DFT results

TS2 of the aqueous Si(NH2)(OH)2-NHSiH3 + H2O reaction assisted by NH3 (Si–N cleavage, cluster model of SiN_x), 3 further explicit waters, etchant at 1 mol/L, associative path; at this point: H transfer
functional: ωB97M-V/SMD//B3LYP-D4
Wiberg bond index of the Si–N bond to the leaving group: 0.73
IAO partial charge of the central Si: 1.78 e
IAO atomic charge on the departing N atom: -1.19 e

As-vacancy defect near the interface of pseudomorphically strained In0.5Ga0.5As on InP(001), 9.6 angstroms inside the In0.5Ga0.5As from interface 2, at a site with 2 Ga and 2 In bonds
functional: HSE06
remark: one site in one model; one charge is only metastable; this method missed its lab check
energy of the +2/+1 transition level relative to the valence-band edge of InP: -0.09 eV
(+2/+1) charge transition level below the CBM of InP: 1.41 eV
energy of the +1/0 transition level relative to the valence-band edge of In0.5Ga0.5As: 0.78 eV
(+1/0) charge transition level below the CBM of In0.5Ga0.5As: -0.27 eV
energy of the +1/0 transition level relative to the valence-band edge of InP: 1.24 eV
(+1/0) charge transition level below the CBM of InP: 0.08 eV

reaction Ir(CH2CHCHCH2)(Cp)* + O* → Ir(CH2CHCHCH2)* + cyclo[CH(O)CHCHCHCH]* on Ir(111) precovered with 7.4 O per nm², supercell area of 1.61 nm²
functional: harmonic transition-state theory on rev-vdW-DF2
remark: this method missed its lab check on clean surfaces' barriers; the barrier may be too high, as the path starts above the reactants' lowest state; the path may rise further; only an estimate, as no saddle converged; may be too fast, as any rise to the separated fragments isn't counted
log10 of the forward reaction rate per site in s⁻¹ at unit coverages and 200 °C: -12.5
log10 of the forward reaction rate per site in s⁻¹ at unit coverages and 300 °C: -8.2
log10 of the forward reaction rate per site in s⁻¹ at unit coverages and 400 °C: -5.1

rutile GeO2 (space group P42/mnm), Cu on Ge's site, charge +1, spin 2, about C2v symmetry, nucleus: O with 3 Ge at 1.89 to 1.90 Å, 3.43 Å from the atom with the most spin, mean of 4 alike
functional: r2SCAN on HSE06 geometries
remark: not a gapped ground state in this method
nuclear quadrupole coupling constant of ¹⁷O: 7.16 MHz
atomic spin population (Voronoi partitioning): 0.043 electrons

amorphous 2:3:1 indium-gallium-zinc oxide, Ga atom (neighbours O at 1.86, 1.86 and 1.88 Å; nearest metal Ga at 2.82 Å; 1.63 Å from the defect) with the most spin in its sphere at an O vacancy with one H 2.3 Å away (charge 0; as H on metal; the missing O was bonded to 2 Ga and 1 Zn; the metals nearest to the vacant site are Ga at 1.6 Å, Zn at 2.6 Å, Ga at 2.9 Å, Zn at 3.4 Å and Ga at 3.4 Å)
functional: r²SCAN
remark: not checked against measurements; a learned potential made the glass; this method's Ga and In couplings were 30 to 70% too small in two measured radicals; the isotropic part lacks core polarization; this form is never the stable one in HSE06
⁶⁹Ga isotropic HFC constant: 3389 MHz
smallest-magnitude principal value of the ⁶⁹Ga hyperfine tensor: 3308 MHz
⁶⁹Ga HFC tensor principal value of intermediate magnitude: 3309 MHz
principal ⁶⁹Ga HFCC (largest in magnitude): 3550 MHz

2H-AlN, nearest-neighbor Mg_Al–Zr_Al pair, charge -1, spin 1/2, about Cs symmetry, nucleus: Zr with 5 N at 1.99 to 2.73 Å, part of the defect and with the most spin
functional: DD-PBE0 on HSE06 geometries
atomic spin population (Voronoi partitioning): 0.616 electrons

4-layer GaS stack with AbbA BaaB AccA CaaC stacking, stacking listed bottom to top, anions in uppercase
functional: r2SCAN+rVV10
remark: not checked against measurements
interlayer binding energy E_b per interface: 15.60 meV/Å²
electrostatic potential of the top vacuum region relative to the bottom one: -10.2 mV
out-of-plane polarization P_2D (positive upward): -0.090 pC/m

N on O's site near the interface of Al2O3 on Al0.25Ga0.75N(0001), 2.8 Å into the amorphous Al2O3 from interface 1, the Ga face, (0001), of Al0.25Ga0.75N against Al2O3, at a site bonded to 4 Al
functional: HSE06
remark: one site in one model; the glass itself may hold the carrier; this method missed its lab check; includes rebonding
mass-weighted distortion ΔQ (+3/+2): 5.7 amu^½ Å

wurtzite AlN alloyed with Zn and Si at 16.7% and 16.7% of the cation sites, respectively, uniform switching path through layered-hexagonal, (0001) film, ε_biax = +1%, one quasirandom Al32Zn8Si8N48 cell
functional: r2SCAN+rVV10
remark: not checked against measurements
energy barrier to polarisation reversal, ΔE_b: 445.1 meV per formula unit
energy difference between the reversed and initial states at fixed dopant positions: 0.0 meV per formula unit
spontaneous polarization P_s (half the switched charge along c): 133.8 μC/cm²

amorphous HfO2 with 6.7 F per nm², surface Hf atom (bonded to 3 O, 4 F and H; 2.7 Å below the adsorbate-free surface's top heavy atom) beside intact adsorbed Si2H6, coverage 0.84 per nm²
functional: r2SCAN ΔSCF on r2SCAN+rVV10 geometries
remark: its lab check passed, but had no case like this; one small patch, and a learned potential made the glass; the surface is metastable, as it has a lower form; its calibration, in a metal, may not carry over; less sure for a transition metal in a compound
Hf 4f7/2 BE (vs. E_vac of the adsorbate-free surface, one-point calibration to experiment): 22.75 eV

4H-SiC, point defect Nb_Si, 4H polytype, charge -1, spin 1, on the quasi-cubic site of Si, about C3v symmetry, nucleus: Si with 4 C at 1.84 to 1.92 Å, 2.9 Å from the atom with the most spin, mean of 3 alike
functional: HSE06
remark: the isotropic part lacks core polarization
²⁹Si isotropic hf coupling (A_xx + A_yy + A_zz)/3: -25.9 MHz
²⁹Si dipolar hyperfine coupling T (A∥ = a_iso + 2T): -0.54 MHz

layered hexagonal (held flat) AlN with Li on 2.08% of the cation sites and Si on 4.17% of the cation sites, stress-free, one quasi-random Al45Si2LiN48 cell
functional: r2SCAN+rVV10
remark: not checked against measurements
cell length a: 3.284 angstrom
c lattice parameter: 4.131 angstrom